| Crystal | Symmetry | Functional | Remark | E<sub>mix</sub> (ref. Li<sub>2</sub>PbGeS<sub>4</sub> and Na<sub>2</sub>PbGeS<sub>4</sub>, both I-42m) [meV per atom] |
|---|---|---|---|---|
| NaLiPbGeS<sub>4</sub> | I-4 | PET-OMat-S (machine-learned potential) | doubtful: the cell and its end members may not have kept one structure | 1.174 |